First-principles data

compound	space group	case	theory	optical-to-electrical conversion efficiency under 638 nm laser irradiation [%]	open-circuit voltage (VOC) at a laser wavelength of 638 nm [V]	zero-bias spectral responsivity (SR) at a laser wavelength of 638 nm [mA/W]	fill factor under 638 nm laser illumination [%]
Cu3PSe2S2	Pmn2_1	light: 638, lifetime: 1, gap: HSE06, bands: semilocal	a photovoltaic cell's simulation (drift-diffusion, with HSE06's gap and AMSET on r2SCAN's bands)	46.1	1.11	493	84